formula; space group; functional; result; experiment
In6N5P; P3m1; GFN1-xTB (tight binding); "shear modulus (Hill average) 23.91 GPa; Young's modulus (Hill average) 64.46 GPa; elastic constant C11 103.7 GPa; elastic constant C12 51.86 GPa; elastic constant C13 50.59 GPa; elastic constant C33 124.2 GPa"; -
CsCl-type caesium bromide; Pm-3m; PET-OMAD-S (machine-learned potential); "shear modulus (Hill average) 9.07 GPa; Young's modulus (Hill average) 22.76 GPa; elastic constant C11 30.14 GPa; elastic constant C12 8.05 GPa; elastic constant C44 7.95 GPa; Poisson's ratio (Hill average) 0.254"; shear modulus = 8.8 GPa (cubic, polycrystal, 293 K), Young's modulus = 22 GPa, C11 = 30.63 GPa (CsCl type, single crystal, 298 K, adiabatic), C12 = 8.07 GPa (CsCl type, single crystal, 298 K), C44 = 7.5 GPa (single crystal, 293 K, ultrasonic), Poisson's ratio = 0.266 (polycrystal, 293 K, Hill average computed from single-crystal elastic constants)